the aqueous cleavage of the Si-O bond of Si(CH2Cl)(OH)2-OSiH3 (a cluster model of a low-k film or a silane's monolayer) by water (helped by H3PO4), 3 further explicit waters, etchant at 1 mol/L, associative path / ωB97M-V/SMD//B3LYP-D4 (remark: this method missed its lab check) / Gibbs free energy of the reactant complex relative to the separated reactants at 25 °C 16.6 kJ/mol / Gibbs energy of the addition intermediate at 25 °C measured from the isolated reactants 90.8 kJ/mol / Gibbs free energy of the product complex relative to the separated reactants at 25 °C 34.9 kJ/mol
the aqueous cleavage of the Si-Ge bond of SiH(GeH3)(OH)-GeH3 (a cluster model of SiGe) by HF, 3 further explicit waters, etchant at 1 mol/L, associative path / ωB97M-V/SMD//B3LYP-D4 (remark: this method missed its lab check) / Gibbs free energy of the reactant complex relative to the separated reactants at 25 °C 16.3 kJ/mol / free energy of activation from the separated reactants to the first transition state at 25 °C (Si–F bond formation with 2 hydrogen transfers) 55.6 kJ/mol / ΔG for forming the first intermediate, an adduct, from the separate reactants at 25 °C 53.7 kJ/mol / free energy of the second transition state (Si–Ge bond breaking) relative to the isolated reactants at 25 °C 64.8 kJ/mol / Gibbs free energy change at 25 °C from the separated reactants to the second intermediate, with the bond broken and a new group bonded to the central atom 52.8 kJ/mol / Gibbs free energy of the product complex relative to the separated reactants at 25 °C -82.6 kJ/mol
NH3-induced splitting of Ge(SiH3)(OH)2-SiH3 (SiGe model cluster) at its Ge–Si bond under aqueous conditions, direct reaction in 1 M etchant without forming an adduct, 3 extra explicit solvent waters / ωB97M-V/SMD//B3LYP-D4 (remark: this method missed its lab check) / Gibbs free energy of the reactant complex relative to the separated reactants at 25 °C 20.4 kJ/mol / Gibbs free energy of the intermediate (bond cleaved, new group on the central atom) relative to the separated reactants at 25 °C 137.8 kJ/mol / ΔG(separated reactants → TS2) at 25 °C (H transfer) 141.0 kJ/mol / Gibbs free energy of the product complex relative to the separated reactants at 25 °C 18.5 kJ/mol
B–O bond-breaking reaction between the borosilicate glass model cluster [B(OH)F2-OSiH3]⁻ and OH⁻ in aqueous medium, dissociative route in 1 M etchant with 3 extra explicit solvent waters / LC-ωPBE-D3(BJ)/SMD//B3LYP-D4 (remark: this method missed its lab check; continuum solvation is poor at so high a charge) / Gibbs free energy of the reactant complex relative to the separated reactants at 25 °C 37.1 kJ/mol / Gibbs energy of the first transition state relative to the separated reactants (B-O breaks, 25 °C) 103.0 kJ/mol / G(intermediate) − G(separated reactants) at 25 °C (bond cleaved, no new bond in its place) 82.0 kJ/mol / ΔG_TS2 (B-O bond forming + H transfer, T = 25 °C, relative to the free reactants) 103.7 kJ/mol / Gibbs free energy of the product complex relative to the separated reactants at 25 °C 18.5 kJ/mol
the aqueous cleavage of the Si-N bond of Si(OH)3-NH2 (a cluster model of silicon nitride) by water (helped by H3PO4), 3 further explicit waters, etchant at 1 mol/L, associative path / ωB97M-V/SMD//B3LYP-D4 (remark: this method missed its lab check) / Gibbs free energy of the reactant complex relative to the separated reactants at 25 °C -10.2 kJ/mol / Gibbs free energy of the first transition state (Si-O bond formation) relative to the separated reactants at 25 °C 21.2 kJ/mol / ΔG for forming the first intermediate, an adduct, from the separate reactants at 25 °C 0.9 kJ/mol / ΔG(IM2) relative to isolated reactants (adduct, T = 25 °C) -5.3 kJ/mol / G_rel of the 3rd TS (Si-N bond-breaking step, T = 25 °C, zero at isolated reactants) 3.9 kJ/mol / Gibbs free energy of the product complex relative to the separated reactants at 25 °C -64.1 kJ/mol
aqueous Si–Si hydrolysis of the silicon model cluster SiHF2–SiH3, neat H₂O, associative path, 3 added explicit H₂O / PBE0-D3(BJ)/SMD//B3LYP-D4 (remark: this method missed its lab check) / Gibbs free energy of the reactant complex relative to the separated reactants at 25 °C 19.5 kJ/mol / free energy of activation from the separated reactants to the first transition state at 25 °C (Si–O bond formation with 2 hydrogen transfers) 42.1 kJ/mol / Gibbs energy of the addition intermediate at 25 °C measured from the isolated reactants 21.5 kJ/mol / G_rel of TS2 (Si–Si scission + 3 H transfers, 25 °C, zero at isolated reactants) 80.4 kJ/mol / Gibbs free energy of the product complex relative to the separated reactants at 25 °C -91.7 kJ/mol
Si-O cleavage in Si(OH)3-OPO(OH)2 (cluster model of PSG, etchant: HF, solvent: water), plus 3 explicit H2O, etchant conc. 1 M, proceeding associatively / ωB97M-V/C-PCM//B3LYP-D4 (remark: this method missed its lab check) / Gibbs free energy of the reactant complex relative to the separated reactants at 25 °C -2.5 kJ/mol / ΔG‡(TS1) vs. separated reactants (Si–F formation + H transfer, 25 °C) 33.8 kJ/mol / Gibbs energy of the addition intermediate at 25 °C measured from the isolated reactants -12.1 kJ/mol / free energy of the second transition state (Si–O bond breaking) relative to the isolated reactants at 25 °C -7.3 kJ/mol / Gibbs free energy of the product complex relative to the separated reactants at 25 °C -24.0 kJ/mol
aqueous oxidation of the Si-Si bond of Si(OSiH3)2(SiH3)-SiH3 (a cluster model of silicon under its native oxide) by peracetic acid, 1 M etchant, +3 explicit H2O, multi-step oxidation / PBE0-D3(BJ)/SMD//B3LYP-D4 (remark: this method missed its lab check) / Gibbs free energy of the reactant complex relative to the separated reactants at 25 °C 32.4 kJ/mol / free energy of activation from the separated reactants to the first transition state at 25 °C (Si–O bond formation with 3 hydrogen transfers) 70.5 kJ/mol / Gibbs energy of the addition intermediate at 25 °C measured from the isolated reactants 72.4 kJ/mol / ΔG‡ of TS2 measured from the separated reactants at 25 °C (Si–O formation with Si–Si and O–O scission) 81.4 kJ/mol / Gibbs free energy of the product complex relative to the separated reactants at 25 °C -499.1 kJ/mol
HCl-induced Si–Si bond scission in the silicon model cluster Si(SiH3)2(OH)–SiH3 in the aqueous phase, 3 extra explicit H2O, [preassociated etchant] = 1 M, direct route, no adduct / ωB97M-V/SMD//B3LYP-D4 (remark: this method missed its lab check) / Gibbs free energy of the reactant complex relative to the separated reactants at 25 °C 14.1 kJ/mol / ΔG‡ relative to separated reactants (Si-Cl forming, Si-Si breaking, 2 H transfers, 25 °C) 120.3 kJ/mol / Gibbs free energy of the product complex relative to the separated reactants at 25 °C -56.7 kJ/mol
neutral aqueous hydrolysis of NbO(OH)2–ONbO(OH)2 (a cluster mimicking Nb2O5) at the Nb–O bond, pure-water hydrolysis, 3 explicit water molecules added / r²SCAN-D4/SMD//B3LYP-D4 (remark: this method missed its lab check; includes the metal's uptake of water; the metal may hold too few waters; forms with a further bridge, which can be much lower, were left out) / Gibbs free energy of the reactant complex relative to the separated reactants at 25 °C -20.7 kJ/mol / ΔG(separated reactants → TS) at 25 °C for Nb–O rupture 25.8 kJ/mol / Gibbs free energy of the product complex relative to the separated reactants at 25 °C 13.0 kJ/mol
aqueous cleavage of the P-O bond of [PH(O)2-OCH2CH3]⁻ by OH⁻, plus 3 explicit H2O, etchant conc. 1 M, proceeding associatively / DLPNO-CCSD(T)/CBS//B3LYP-D4 plus ωB97M-V/SMD solvation (remark: this method missed its lab check; continuum solvation is poor at so high a charge) / Gibbs free energy of the reactant complex relative to the separated reactants at 25 °C 28.2 kJ/mol / Gibbs energy of the addition intermediate at 25 °C measured from the isolated reactants 125.7 kJ/mol / Gibbs free energy of the product complex relative to the separated reactants at 25 °C -20.3 kJ/mol
HF2⁻-mediated Si–N bond breaking in the Si(OH)3-NH2 cluster model of silicon nitride in water, plus 3 explicit H2O, etchant conc. 1 M, proceeding associatively / LC-ωPBE-D3(BJ)/SMD//B3LYP-D4 (remark: this method missed its lab check) / Gibbs free energy of the reactant complex relative to the separated reactants at 25 °C 9.8 kJ/mol / Gibbs free energy of the first transition state (Si-F bond formation) relative to the separated reactants at 25 °C 34.8 kJ/mol / Gibbs energy of the addition intermediate at 25 °C measured from the isolated reactants -31.1 kJ/mol / free energy of the second transition state (Si–N bond breaking) relative to the isolated reactants at 25 °C -13.0 kJ/mol / Gibbs free energy of the product complex relative to the separated reactants at 25 °C -36.5 kJ/mol